Si, substitutional Au paired with F at an interstitial site, charge 0, spin 1, about Cs symmetry, nucleus: F with 1 Si at 1.62 Å, part of the defect, 3.01 Å from the atom with the most spin | HSE (remark: the ground state is unsure) | N↑ − N↓ in the atom's Voronoi cell: 0.026 electrons | p-orbital spin population in the atom's PAW sphere: 0.005 electrons